r²SCAN run on SrFeB [P4/nmm], (100) surface, 3.7 Å film (remark: doubtful) finished: largest spin moment on one atom = 1.952 μB